intermetallic ZrNiCuAl [F-43m], biaxial ε_∥ = +0.75%, (001) plane
functional: MACE-MPA-0 (machine-learned potential)
lowest optical phonon at the zone centre (negative if imaginary): 118.4 cm⁻¹

AgIn3Sb2Te2 [P-4m2], +3% biaxial strain in the (001) plane, other dimensions held
functional: PET-OMAD-S+D3(BJ) (machine-learned potential)
lowest optical phonon at the zone centre (negative if imaginary): 35.91 cm⁻¹

intermetallic TiPd2 [I4/mmm], -3% [001] uniaxial strain
functional: MEAM (force field)
lowest optical phonon at the zone centre (negative if imaginary): 170.0 cm⁻¹

calcium orthostannate [Pnma]
functional: r²SCAN
lowest optical phonon at the zone centre (negative if imaginary): 53.58 cm⁻¹
mean electronic relative permittivity: 3.287
long-wavelength refractive index (mean over directions): 1.813

Cd4SnSiO8 [F-43m]
functional: r²SCAN
lowest optical phonon at the zone centre (negative if imaginary): 55.60 cm⁻¹
mean lattice thermal conductivity at 300 K: 4.779 W/(m K)
mean lattice thermal conductivity at 300 K with a single isotope of each element: 4.829 W/(m K)

AgNCO [P21/m], -1% biaxial strain in the (001) plane
functional: HSE06+D3
lowest optical phonon at the zone centre (negative if imaginary): 38.72 cm⁻¹

PdPtNi2Ge2 (palladium platinum nickel germanide) [P4mm]
functional: GGA-PBEsol
lowest optical phonon at the zone centre (negative if imaginary): 85.26 cm⁻¹
resistivity from phonons at 300 K (in the basal plane): 13.28 μΩ cm
resistivity from phonons at 300 K (along c): 18.20 μΩ cm
electron-phonon coupling constant λ: 0.137
electrons' mean free path at 300 K: 19.58 nm

VPdSi2 (vanadium palladium silicide) [P4/mmm]
functional: SG4
lowest optical phonon at the zone centre (negative if imaginary): 62.14 cm⁻¹

Sr2FeCuO6 (strontium iron copper oxide) [R-3], fixed Sr2FeAuO6 cell
functional: MACE-MPA-0 (machine-learned potential)
lowest optical phonon at the zone centre (negative if imaginary): 52.16 cm⁻¹

SiTe [Cmc21]
functional: rev-vdW-DF2
lowest optical phonon at the zone centre (negative if imaginary): 59.00 cm⁻¹

Sc4InGaN6 (scandium indium gallium nitride) [P2/m]
functional: GGA-PBEsol
lowest optical phonon at the zone centre (negative if imaginary): 98.28 cm⁻¹

NbPtS2Se2 [P-3m1]
functional: r²SCAN+D3(BJ)
lowest optical phonon at the zone centre (negative if imaginary): 28.45 cm⁻¹